First-principles data

1. Sr2NiGe3 (space group Pmm2): r2SCAN real part of the dielectric constant at a wavelength of 633 nm 1.0, imaginary relative permittivity (2nk) at 633 nm 15